Simulation summary

RbAlBr6 (space group P1, triclinic) was studied in HSE06, where its bulk modulus B0 equals 3 GPa.